With r²SCAN, we obtain for TiMnGa2 (space group P4/mmm) an absorption of a small sphere in water (400 to 700 nm) of 13 μm²/μm³ and an absorption of a small sphere in water (700 to 1350 nm) of 6.3 μm²/μm³.